Calculated properties

At the rVV10 level, MgPd₅Sn in #123 shows a volume per atom of 17.7 Å3/atom. According to rev-vdW-DF2, CuSn₃O₄ in #99 ((001) in-plane biaxial strain of +2%) has a volume per atom of 16.9 Å3/atom. At the r2SCAN meta-GGA level, HfTi₂CrC₄ in #12 shows a volume per atom of 10.4 Å3/atom. At the r2SCAN meta-GGA level, ordered Sn₀.₅Ge₀.₅Si₂C₂ in #8 shows a volume per atom of 13.1 Å3/atom. According to r²SCAN+SOC, Zr₂BAs in #63 has a volume per atom of 16.9 Å3/atom. According to DFT (PBEsol), Cr3Se4 in P-1 (+1.5% biaxial strain in the (001) plane) has a volume per atom of 18.1 Å3/atom. At the HSE06 hybrid DFT level, Ni3In in P63/mmc (remark: doubtful) shows a volume per atom of 13.1 Å3/atom. At the HSE06 hybrid DFT level, UAgSb₂ in #129 shows a volume per atom of 25.2 Å3/atom.